Calculated properties

Within PBEsol on rescaled r2SCAN geometries, an isolated 1.1 nm thick (100) slab of CoSi (P2_13) (ordered adsorption of 5.2 N atoms per nm² on the upper surface of a film 20 atomic layers thick, both surfaces ending in Co/Si and cut 0.87 Å above the next Co/Si layer, current flow at 300 K along the in-plane <100> direction that conducts less) (remark: not checked against measurements; functionals differ widely on its moments) is found to have a ballistic conductance per width of 3.42 G₀/nm, a ballistic conductance per cross-sectional area of 0.242 ×10¹⁵ S/m², a ratio to the bulk's ballistic conductance per area of 3.20, a ratio to the bulk's conductivity (at the same constant relaxation time) of 2.37, a share of the ballistic conductance in the majority spin channel of 56 % and a ratio to the clean film's ballistic conductance (along the same crystal direction) of 0.717.